First-principles data

PbCuAsO4 (space group P-1)
functional: DFT-r2SCAN
strongest IR peak position: 780 cm^-1
integrated IR intensity (strongest peak): 745 km/mol
sum of infrared (IR) band intensities: 3914 km/mol
highest longitudinal-optic (LO) polar mode frequency: 867 cm^-1

HgO2 (space group C2/m)
functional: r2SCAN+rVV10
smallest oxygen–oxygen separation d<sub>min</sub>: 1.46 Å
NN Hg–O separation: 2.06 Å

Cu2InGaSe4 (space group I-4)
functional: DFT-r2SCAN
vibrational Helmholtz energy A<sub>vib</sub> at 50 K: 26 meV/atom
vibrational Helmholtz energy A<sub>vib</sub> at 100 K: 21 meV/atom
vibrational Helmholtz energy A<sub>vib</sub> at 200 K: -2 meV/atom
vibrational Helmholtz energy A<sub>vib</sub> at 298 K: -36 meV/atom
vibrational Helmholtz energy A<sub>vib</sub> at 600 K: -184 meV/atom
vibrational Helmholtz energy A<sub>vib</sub> at 1000 K: -440 meV/atom

Ba<sub>2</sub>MnZrO<sub>6</sub> (space group No. 225)
functional: r2SCAN+U
Ba RMS displacement per axis at 0 K: 0.033 Å
Mn RMS displacement per axis at 0 K: 0.034 Å
Zr RMS displacement per axis at 0 K: 0.031 Å
O RMS displacement per axis at 0 K: 0.056 Å